Calculated properties

formula & case & functional & remark & result \\
\hline
an N vacancy near the interface of Al2SiO5 on GaN(0001) & 6.1 Å into the GaN from interface 2, the N face, (000-1), of GaN against Al2SiO5, at a site bonded to 4 Ga & hybrid DFT (HSE06) & one site in one model; a metastable level; not converged with the cell's size; an unsure charge correction; this method missed its lab check; includes rebonding & vertical level above valence band of GaN (charge +3 to +2) 2.21 eV; relaxation energy after the vertical transition (charge +3 to +2) 1.16 eV; vertical level above valence band of GaN (charge +2 to +3) -0.09 eV; relaxation energy after the vertical transition (charge +2 to +3) 1.15 eV; mass-weighted displacement ΔQ between the charge states (+3/+2) 10.7 amu^½ Å \\
an O vacancy near the interface of HfO2 on GaN(0001) & 3.3 Å into the amorphous HfO2 from interface 1, the Ga face, (0001), of GaN against HfO2, at a site bonded to 4 Hf & hybrid DFT (HSE06) & one site in one model; one charge is only metastable; the defect moves or rebonds away from this site; a lower structure may be missing; this method missed its lab check; includes rebonding & vertical level above valence band of GaN (charge +1 to +2) 1.49 eV; mass-weighted displacement ΔQ between the charge states (+2/+1) 27.1 amu^½ Å \\